Simulation summary

harmonic transition-state theory on r2SCAN+rVV10//rev-vdW-DF2 predicts that the reaction Si2H6* → SiH3SiH2* + H* on Ni-terminated δ-Ni2Si(100) (axes b < a < c) precovered with 2.9 PF3 per nm² (1.05 nm² cell) (remark: the same calculation in rev-vdW-DF2 missed its lab check on clean surfaces' barriers; the layer rearranges into a higher form than its reference, and a lower one may exist) has a log10 of the site-normalized backward rate constant in s⁻¹ at unit coverages, 300 °C of 11.3 and a log10 of the reactive uptake coefficient at 300 °C, excluding site blocking by the layer of 0.0.

harmonic transition-state theory on rev-vdW-DF2 predicts that the dissociative step H2* → 2 H* on the Rh(111) slab precovered to 2.5 MeCp nm⁻² (surface cell area 1.57 nm²) (remark: this method missed its lab check on clean surfaces' barriers; no saddle, as the path falls straight to the products) has a log10 of the site-normalized backward rate constant in s⁻¹ at unit coverages, 300 °C of 6.9.

harmonic transition-state theory on r2SCAN+rVV10//rev-vdW-DF2 gives the reaction MoCpCl2* → MoCpCl* + Cl* on Mo(110) (remark: the same calculation in rev-vdW-DF2 missed its lab check on barriers; an adsorbate's ring lies on the surface, and has nearly left its metal; the saddle has no imaginary mode on a rigid slab; the saddle is mainly another motion than the bond's breaking) a log10 of the site-normalized backward rate constant in s⁻¹ at unit coverages, 300 °C of 3.5.

harmonic transition-state theory on rev-vdW-DF2 gives CH3CH2I(a) → C2H5(a) + I(a) on the Ir(111) surface with a preadsorbed chlorine density of 7.8 atoms/nm² (surface cell area 1.03 nm²) (remark: this method missed its lab check on clean surfaces' barriers; the layer rearranges into a higher form than its reference, and a lower one may exist; the barrier may be too high, as the path starts above the reactants' lowest state; the search may have missed a lower arrangement of the layer; a lower path, on which other bonds change too, may exist) a log10 of the site-normalized backward rate constant in s⁻¹ at unit coverages, 300 °C of -1.7.

harmonic transition-state theory on optB88-vdW//rev-vdW-DF2 predicts that the reaction NiCl2* → NiCl* + Cl* on Ni/Si-terminated NiSi(111) precovered with 5.2 I per nm² (1.16 nm² cell) (remark: the same calculation in rev-vdW-DF2 missed its lab check on clean surfaces' barriers; the layer rearranges into a higher form than its reference, and a lower one may exist; the barrier may be too high, as the path starts above the reactants' lowest state; the saddle has no imaginary mode on a rigid slab; the saddle is mainly another motion than the bond's breaking) has a log10 of the site-normalized backward rate constant in s⁻¹ at unit coverages, 300 °C of 3.6.

harmonic transition-state theory on r2SCAN+rVV10//rev-vdW-DF2 predicts that H transfer to the surface (SiH3Cl* → SiH2Cl* + H*) on the Si-terminated (112) slab of tetragonal MoSi2 with a preadsorbed Mo layer of 19.4 atoms nm⁻² (surface cell area 1.24 nm²) (remark: the same calculation in rev-vdW-DF2 missed its lab check on clean surfaces' barriers; an adsorbed state may be short-lived; the path may rise further; only an estimate, as no saddle converged) has a log10 of the site-normalized backward rate constant in s⁻¹ at unit coverages, 300 °C of -11.0.

harmonic transition-state theory on optB88-vdW//rev-vdW-DF2 gives the elementary step *RuCl2(CO)3 + *BH2 → *RuCl(CO)3 + *BH2Cl on the Ru(0001) surface (remark: the same calculation in rev-vdW-DF2 missed its lab check on barriers; a ligand is bound by another atom than usual; only an estimate, as no saddle converged) a log10 of the site-normalized backward rate constant in s⁻¹ at unit coverages, 300 °C of 6.0.

harmonic transition-state theory on rev-vdW-DF2 predicts that the AlH(CH3)2I* → Al(CH3)2I* + H* step on a θ-CuAl2(101) slab with mixed Al/Cu termination (remark: this method missed its lab check on barriers; an adsorbate has partly split; the barrier may be far too high, as the path may not begin at the reactant's lowest pose; the path may not begin at the reactant's pose; no saddle was found on the path) has a log10 of the site-normalized backward rate constant in s⁻¹ at unit coverages, 300 °C of 10.6.